Calculations on the (110) surface of CoCr2Te4 in C2/m (11.2 Å film) with GGA-PBEsol yield an electronic density of states near the Fermi level (within about 0.2 eV) of 0.570 states/eV per atom, an electron spin polarization in an energy window around E_F of 31.29 % and a largest local magnetic moment (spin contribution) of 3.277 Bohr magnetons.